compound & space group & case & functional & remark & result \\
\hline
tetragonal P42/nmc Hf$_{0.5}$Zr$_{0.5}$O$_{2}$ with Sc substituting 6.25% of the cation sites and charge-compensating vacancies on 1.56% of the O sites & - & coherent with the (111) plane of the polar phase at +1% biaxial strain, in its own most stable orientation, one SQS supercell (Hf$_{15}$Zr$_{15}$Sc$_{2}$O$_{63}$) & DFT-r2SCAN & not checked against measurements & shortest axis of the pseudocubic unit cell 5.091 Å; middle pseudocubic lattice parameter 5.100 Å; maximum pseudocubic lattice parameter 5.214 Å \\
baddeleyite-type HfO$_{2}$ & - & complex formed by an interstitial H atom and substitutional Ti on the Hf site, q = 0, S = 1/2, approximately C1 symmetry & r²SCAN on HSE06 geometries & - & total hydrogen spin population 0.01 electrons; total hafnium spin population 0.03 electrons; total oxygen spin population 0.08 electrons; total titanium spin population 0.88 electrons \\
dissociation of aqueous [VO(OH)$_{2}$(H$_{2}$O)$_{2}$] into H⁺ and [VO(OH)$_{3}$(H$_{2}$O)]⁻ & - & - & r²SCAN-D4/SMD//B3LYP-D4 with no outer waters and a literature proton hydration energy & the same calculation in ωB97M-V/SMD missed its lab check; the method's mean absolute error on like measurements is 4.0 log units & acidity constant pK_a at 25 °C 6.3 \\
zinc blende Ge$_{0.5}$Si$_{0.5}$ & #216 & substitutional K on the Ge site & DFT-r2SCAN & this charge state isn't settled & d$_{NN}$(K–Si) at q = -2 2.77 Å; K displacement from the ideal lattice site, charge state -2 1.38 Å \\
clean (100) surface of TiN & - & tricarbonyl(trimethylenemethane)ruthenium adsorbed on a full inhibitor layer of 3-hexyne (bound by hexyne → C6H9* + ½ H2; 2.8 per nm²), less one molecule per cell,, 1.78 nm² surface unit cell & transition-state theory on optB88-vdW//r²SCAN+rVV10 & not checked against measurements; its electronic state is in doubt; with estimated vibrations & Arrhenius activation energy for molecular desorption (250 °C) 0.98 eV; log10 of the first-order rate constant for molecular desorption in s⁻¹ at 150 °C 8.0; log10 of the first-order rate constant for molecular desorption in s⁻¹ at 250 °C 10.2; log10 of the first-order rate constant for molecular desorption in s⁻¹ at 350 °C 11.7 \\
ZnMe2 adsorbed on bare Ru(0001) & - & coverage 0.99 per nm², reacted: split into ZnCH3 (on Ru) and CH3 (on Ru), 1 Zn-C bond opened & vdW-DF2 & the same calculation in r2SCAN+rVV10 missed its lab check; other products may be lower & reactive chemisorption energy, gas-phase reference (negative = exothermic) -1.25 eV \\
Ga_S defect in a free-standing GaS monolayer & - & - & dielectric-dependent range-separated hybrid r²SCAN & such values missed their lab check & ε(0/-) − E$_{v}$ 2.29 eV; E$_{c}$ − ε(0/-) 2.00 eV; Fermi-level position of the 0/-1 charge-state transition, with the vacuum level as zero -5.04 eV \\
amorphous Si3N4 with 4.3 NH2 and 4.3 NH per nm² & - & reaction N-H* + Ru(EtCp)2 → N-Ru(EtCp)* + EtCpH (Ru(EtCp)2 = bis(ethylcyclopentadienyl)ruthenium) at a full inhibitor layer of methanesulfonic acid (bound by MeSO3H + NH2* → CH3SO3* + NH3; 3.4 per nm²), less one molecule per cell,, 1.16 nm² cell, gas at 10 Pa & transition-state theory on HSE06-D3(BJ)//r²SCAN+rVV10 & not checked against measurements; a spectator ligand has slipped on or left its metal; an unconfirmed saddle; its edge-sharing tetrahedra may be unusually reactive; one patch of a glass that a learned potential made; the separated products may be too high; the slab has a lower form; with estimated vibrations & log10 of the net rate per site in s⁻¹ at 150 °C, ignoring competing reactions -32.7; log10 of the net rate per site in s⁻¹ at 250 °C, ignoring competing reactions -26.7; log10 of the net rate per site in s⁻¹ at 350 °C, ignoring competing reactions -22.6 \\
(CH$_{3}$)$_{3}$CNH$_{2}$ adsorbed on the Si-terminated (10$\bar{1}$1) surface of hexagonal MoSi$_{2}$ & - & - & r²SCAN+rVV10//rev-vdW-DF2 & the same calculation in rev-vdW-DF2 missed its lab check & adsorption energy ΔE$_{ads}$ (exothermic negative) -1.37 eV; formation energy (gas-phase references: CH$_{4}$, NH$_{3}$, H$_{2}$) 1.56 eV \\
Sc- and F-doped o-HfO$_{2}$ (Pca2₁), Sc on 6.25% of cation sites and F on 3.12% of anion sites & - & fully relaxed, one Hf$_{30}$Sc$_{2}$O$_{62}$F$_{2}$ special quasirandom structure (SQS), single-domain, x_1 along the long axis and x_3 along P, with P referenced to fluorite & DFT (LDA) & not checked against measurements & d$_{33}$ -2.3 pm/V; d$_{31}$ -1.5 pm/V; d$_{32}$ -1.9 pm/V; d$_{15}$ -1.8 pm/V; d$_{24}$ 6.8 pm/V; effective piezoelectric coefficient d33,f of a clamped film along c -3.42 pm/V \\
an isolated pair of neutral Be and Sn atoms & - & lowest electronic state found, spin-unrestricted & scalar-relativistic r²SCAN & - & difference between the numbers of majority- and minority-spin electrons at 1.5 Å 2; difference between the numbers of majority- and minority-spin electrons at 1.6 Å 2; difference between the numbers of majority- and minority-spin electrons at 1.8 Å 2; difference between the numbers of majority- and minority-spin electrons at 2 Å 2; difference between the numbers of majority- and minority-spin electrons at 2.2 Å 2 \\
AlNi & #221 & interstitial P atom, at 1 bar P2, assuming no compound formation & RPBE on rescaled r²SCAN geometries & not checked against measurements & base-10 logarithm of the solid solubility of phosphorus at 100 °C in atoms per matrix atom -45.5; base-10 logarithm of the solid solubility of phosphorus at 400 °C in atoms per matrix atom -26.9; base-10 logarithm of the solid solubility of phosphorus at 800 °C in atoms per matrix atom -18.3 \\